Simulation summary

* trigonal ordered In0.25Ga0.75Se0.75S0.25 (P3m1), -0.8% isotropic strain within the (0001) plane: HSE06@PBE computed minimum direct band gap 1.599 eV
* orthorhombic Ga2AlPAs2 (Imm2): RPBE computed minimum direct band gap 0.969 eV
* orthorhombic ordered In0.5Ga0.5P0.5As0.5 (Pmn21): PBEsol+D3(BJ) computed minimum direct band gap 0.310 eV
* Ge3Si (R3m), -1.5% biaxial strain in the (0001) plane: GLLB-SC computed minimum direct band gap 0.827 eV
* NaZnVO4 (Cmcm): PBE computed minimum direct band gap 3.298 eV
* AlB2N3 (C2/m), at 2 GPa: HSE06@PBE computed minimum direct band gap 4.611 eV
* tetragonal Lu2ScAlO6 (I4/m), at 4 gigapascals: TASK computed minimum direct band gap 5.193 eV
* rhombohedral Zr3Si3N8 (R3), -1.2% isotropic strain within the (0001) plane: HSE06@PBE computed minimum direct band gap 3.861 eV